DFT results

SrPd3In2 (P6/mmm), (10-10) surface by r²SCAN+rVV10 => E_surf 1.26 J/m2
CuNb2CS2 (P3m1), (10-11) surface by PBEsol => E_surf 1.10 J/m2
defect chalcopyrite CdGa₂S₄(101) slab (I4̄) by r²SCAN+rVV10 (remark: may be polar) => E_surf 0.68 J/m2
tetragonal Y₂PdAl(103) slab (P4/mmm) by r²SCAN (remark: perhaps lowered by a distortion) => E_surf 1.17 J/m2
tetragonal SrPt₂Zn₄(221) slab (P4₂/mnm) by r²SCAN => E_surf 1.08 J/m2
hexagonal CdS(112̄3) slab (P6₃mc) by r²SCAN+rVV10 (remark: may be polar) => E_surf 0.70 J/m2
HfOsGe (P-62m), (10-11) surface by r²SCAN => E_surf 2.19 J/m2
ThFeIr2 (P4/mmm), (212) surface by r²SCAN => E_surf 1.24 J/m2